First-principles data

Calculations on K2Ce2VS6 [C2/m] with r2SCAN+rVV10 yield a hole effective density of states (Nv) at 300 K of 1.4e+21 cm⁻³, an E(VB) − E(VB−1) in the spin channel of the valence-band maximum of 0.00 eV and an energy separation between the spin-up and spin-down valence-band maxima of 1.23 eV.